DFT results

We ran r²SCAN ΔSCF on r²SCAN+rVV10 geometries on a surface Ru atom (bonded to 4 H and 9 Ru; 0.1 Å above the adsorbate-free surface's top heavy atom) beside reacted Br2 (split into 2 × Br (on Ru)) on Ru(0001) fully covered with fcc-site H (coverage 0.99 per nm²) (remark: other products may be lower) and found that its core-level Ru 3d5/2 binding energy (from the Fermi level, calibrated to one measured line) is 279.96 eV, its core-level Ru 3d5/2 binding-energy shift (relative to the substrate's own line) is -0.03 eV, its initial-state part of the Ru 3d5/2 shift (relative to the substrate's own line) is -0.16 eV and its final-state (screening) part of the Ru 3d5/2 shift (relative to the substrate's own line) is 0.13 eV.
We ran transition-state theory on r²SCAN+rVV10 on the reaction MoOCl4 → MoOCl3* + Cl* at a full inhibitor layer of ethanol (bound by EtOH → C2H5O* + ½ H2; 6.7 per nm²) on pristine W(110) (1.48 nm² cell, gas at 10 Pa) (remark: not checked against measurements; each molecule is taken to wait as the bound ion; from a constrained structure, not a true saddle; includes a rearrangement of the surface; the adsorbed precursor is ionized, so this holds only at about one per cell; the top may be a constrained point on the way into the layer; with estimated vibrations) and found that its log10 of the net rate per site in s⁻¹, ignoring competing reactions (250 °C) is -4.7, its log10 of the net rate per site in s⁻¹, ignoring competing reactions (400 °C) is -1.0 and its log10 of the net rate per site in s⁻¹, ignoring competing reactions (550 °C) is 1.2.
We ran HSE06 on r²SCAN geometries on P63mc GaN containing 2.7×10²¹ cm⁻³ of O_N substitutional defects (6.25% of N sites) (periodic array of neutral dopants, at the undoped r2SCAN lattice, no spin-orbit coupling) (remark: not checked against measurements) and found that its shift on doping of the lowest level into which the conduction band edge splits is -0.661 eV, its spectral weight of the lowest level into which the conduction band edge splits is 88 %, its shift on doping of the second-lowest level into which the conduction band edge splits is 1.321 eV and its spectral weight of the second-lowest level into which the conduction band edge splits is 11 %.
When an O atom (bonded to 1 In, 1 Ga and 1 Zn; 2.82 Å from the defect) at an O vacancy (charge +2; the missing O was bonded to 2 Ga and 1 Zn; nearest metals Zn at 1.8 Å, Ga at 2.2 Å, Ga at 2.3 Å, Zn at 2.9 Å and Zn at 3.4 Å) in amorphous InGaZnO₄ is calculated with HSE06 on r²SCAN geometries (remark: such values missed their lab check; a learned potential made the glass), the quadrupole coupling C_Q of ¹⁷O is 4.42 MHz.
We ran r2SCAN on cleavage on the (110) plane of Rh in Fm-3m (cut between atomic planes 1.34 Å apart) (remark: r2SCAN probably overstates the clean faces' magnetism) and found that its largest atomic magnetic moment (at a rigid opening of 1.05 Å) is 0.60 μB, its largest atomic magnetic moment (at a rigid opening of 1.4 Å) is 0.75 μB, its largest atomic magnetic moment (at a rigid opening of 1.9 Å) is 0.87 μB, its largest atomic magnetic moment (at a rigid opening of 2.6 Å) is 0.93 μB, its largest atomic magnetic moment (at a rigid opening of 3.6 Å) is 0.94 μB and its largest atomic magnetic moment (rigidly separated, far apart) is 0.94 μB.
When the product complex of the gas-phase ligand exchange Pt(MeCp)(CH3)3 + AlH(CH3)2 → PtH(MeCp)(CH3)2 + Al(CH3)3 (singlet) is calculated with ωB97X-D3(BJ), the Pt-C distance (bond that the reaction breaks) is 3.80 Å, the Pt-C Mayer bond order (bond that the reaction breaks) is 0.00, the Al-H distance (bond that the reaction breaks) is 2.03 Å, the Al-H Mayer bond order (bond that the reaction breaks) is 0.17, the Pt-H distance (bond that the reaction forms) is 1.56 Å and the Pt-H Mayer bond order (bond that the reaction forms) is 0.69.
When a C dangling bond (backed by three Si) near the interface of SiO2 on 4H-SiC(1-100) (0.4 Å into the 4H-SiC from interface 1) is calculated with r2SCAN (remark: one site in one model; shallow levels aren't counted), the stable charge with the Fermi level at the VBM of 4H-SiC is 0.00 e and the stable charge with the Fermi level at the CBM of 4H-SiC is -1 e.
We ran r²SCAN+rVV10 on the etch step (*Si)GeCl3 → *SiCl + GeCl2(g) (GeCl2 leaving; once the site has reacted with 2 HCl) on Si0.5Ge0.5(100)-(2×1), with one Cl on each dimer atom (at the Ge that starts bonded to Cl at 2.15, Cl at 2.16, Cl at 2.16 and Si at 2.45 Å, whose 2.16 Å bond breaks, whose 2.45 Å bond breaks, 1.22 nm² cell) (remark: includes the strain of a crowded layer; its k-points omit Γ, so the gap may be too wide; may include the relief of strain in an etched pit; one random arrangement of the alloy) and found that its highest occupied level of the slab (after the step, with any gaseous product gone, relative to vacuum) is -6.29 eV and its lowest unoccupied level of the slab (after the step, with any gaseous product gone, relative to vacuum) is -4.62 eV.